[DFT-LDA] (100) Ni7Cu3 surface (space group C2/m), d_slab = 12.3 Å: net magnetization = 0.34 μB/atom